Computed values

r2SCAN meta-GGA run on Os2CsO6 (space group Fd-3m), -3% biaxial strain in the (001) plane finished: density of states within about 0.4 eV of the Fermi level = 0.579 states/eV per atom, energy relative to the unstrained cell = 24.01 meV/atom, mean in-plane stress, positive in tension = -8.734 GPa
PBEsol+D3(BJ) run on C (space group Fd-3m), +2% biaxial strain in the (110) plane (remark: without LO-TO splitting) finished: highest zone-center phonon frequency = 1302 cm⁻¹ [measured: unstrained C (diamond, Fd-3m): highest zone-centre phonon 1332 cm⁻¹ (single crystal, Raman)]
HSE06 hybrid DFT run on TiO2(B) (space group C2/m), at 2 GPa finished: calculated smallest direct gap = 4.542 eV [measured: TiO2 (anatase, I41/amd) at ambient pressure: smallest direct gap 3.5 eV]
DFT-LDA run on ordered Ga0.25Al0.75As (space group Pmm2) finished: calculated band gap = 0.00 eV [measured: Ga0.25Al0.75As (alloy, F-43m): band gap 2.0 eV (300 K, indirect, Schottky barrier photoresponse)]
GGA-PBE run on MgZn3O4 (space group P3m1), +1% biaxial strain in the (0001) plane (remark: doubtful) finished: static dielectric constant = 9.4
PBE+U run on Rb2Fe2O3 (space group Pnma) finished: largest spin moment on one atom = 3.640 μB
MACE-MPA-0 (machine-learned potential) run on BiLaNa (space group I4/mmm) finished: formation energy = -0.50 eV per atom
MACE-MPA-0 (machine-learned potential) run on ordered In0.25Ga0.5Al0.25P (space group Pm), +1% uniaxial strain along [001] finished: energy relative to the unstrained cell = 0.711 meV/atom, uniaxial stress, positive in tension = 1.021 GPa